At the r²SCAN on r²SCAN+rVV10 geometries level, a surface O atom (bonded to H and Si, and to In of the adsorbate; donating an H bond to O; 0.2 Å below the adsorbate-free surface's top heavy atom) beside intact adsorbed InMe3 on α-quartz SiO2(0001) with 9.7 geminal silanols per nm² (coverage 0.70 per nm²) shows a ground-state partial charge on O from Bader analysis of -1.52 e and a Bader charge on O in the core-hole state, including the charge of the hole of -0.91 e.
At the DD-PBE0 on HSE06 geometries level, an O-site vacancy next to Zn-site Li in indium gallium zinc oxide (InGaZnO4) (P2/m) (Ga and Zn ordered in rows, charge 0, spin 1/2, on the O site with 3 In and 1 Zn at a mean 2.12 Å, about Cs symmetry, nucleus: In with 5 O at 2.13 to 2.21 Å, 3.38 Å from the atom with the most spin, mean of 2 alike) (remark: this charge is never the stable one) shows an indium-115 quadrupole coupling constant eQV_zz/h of 221 MHz and a spin-up minus spin-down electron count in the atom's Voronoi cell of 0.142 electrons.
At the rev-vdW-DF2//r²SCAN+rVV10 level, H2O adsorbed on a full inhibitor layer of 3-hexyne (bound by hexyne + H* → C6H11*; 3.0 per nm²) on hydroxylated m-ZrO2(-111) with 4.5 × 10¹⁴ bridging OH/cm² (lateral cell area: 1.33 nm²) (remark: r2SCAN+rVV10 missed its lab check on layers' densities and losses) shows an adsorption energy for molecular (undissociated) adsorption, negative if favourable of -1.11 eV.
At the r²SCAN ΔSCF on HSE06 geometries level, an O atom (bonded to 2 Si at 1.69 Å and 1 Zr at 2.37 Å; 0.5 Å into the amorphous SiO2 from the interface) in a stack of monoclinic ZrO2(001) on amorphous SiO2 (remark: atoms' shifts narrowly missed their lab check; one small model of the interface; includes this model's interface dipole) shows an O 1s BE shift vs. the mean BE inside m-ZrO2 of 2.24 eV.
According to rev-vdW-DF2//r²SCAN+rVV10, the reaction O-H* + RuCpEt(CO)2 → O-Ru(C5H5)(CO)2* + C2H6 (RuCpEt(CO)2 = dicarbonyl(cyclopentadienyl)(ethyl)ruthenium) on amorphous HfO2 surface bearing 6.7 OH groups per nm² (lateral cell area: 1.19 nm²) (remark: not checked against measurements; one patch of a glass that a learned potential made) has an energy of the adsorbed products relative to the separated reactants of -0.89 eV, a reaction energy to the fully separated products, referenced to the separated reactants of -0.60 eV and an energy of desorption of the volatile product of 0.29 eV.
At the LAK on r²SCAN geometries level, an In atom (neighbours O at 2.11, 2.11, 2.20, 2.21, 2.27 and 2.38 Å; nearest metal In at 3.30 Å; 2.59 Å from the defect) at interstitial H (charge +1; as a hydroxyl; nearest metals In at 2.3 Å, In at 2.6 Å, Zn at 2.6 Å, In at 2.6 Å and In at 2.8 Å) in a-InGaZnO (In:Ga:Zn = 4:1:1) (remark: such values missed their lab check, which had only other elements; a learned potential made the glass) shows a nuclear quadrupole interaction constant C_Q(¹¹⁵In) of 111 MHz and a η_Q of 0.58.
According to optB88-vdW//rev-vdW-DF2, SiF2I(ads) on NiSi(111) with Ni/Si termination (remark: the same calculation in rev-vdW-DF2 missed its lab check) has a formation energy ΔE_f with respect to gaseous HF, SiH4, HI and H2 of -4.45 eV.
According to r²SCAN+rVV10, HBr adsorbed on Si(100)-(2×1), with one OH and one H on each dimer, and every OH on the same side of the row (coverage 0.85 per nm², intact) (remark: at best metastable, as a reacted form is lower in r2SCAN+rVV10) has a shortest H···O hydrogen-bond distance (adsorbate Br-H donor) of 1.45 Å and a largest change in bromine-hydrogen bond length on adsorption of 0.118 Å.